Simulation summary

- antiparallel ZrSe2/GaSe heterobilayer with AbbA BaC stacking (ZrSe2 on top), site order bottom to top, uppercase = anion, coherently strained layers: r2SCAN+rVV10 (remark: not checked against measurements) computed band gap 0.75 eV
- a-Si3N4 with 4.3 NH2/nm² and 4.3 NH/nm², MoO2Cl2 adsorbed on a full inhibitor layer of acetic acid (bound by AcOH + NH2* → C2H3O2* + NH3; 4.3 per nm²), surface cell area 1.16 nm²: transition-state theory on optB88-vdW//r2SCAN+rVV10 (remark: not checked against measurements; one patch of a glass that a learned potential made; the slab has a lower form; with estimated vibrations) Arrhenius activation energy of molecular desorption (400 °C) 1.03 eV, log10 of the rate constant of molecular desorption in s⁻¹ (250 °C) 7.2, log10 of the rate constant of molecular desorption in s⁻¹ (400 °C) 9.5, log10 of the rate constant of molecular desorption in s⁻¹ (550 °C) 10.9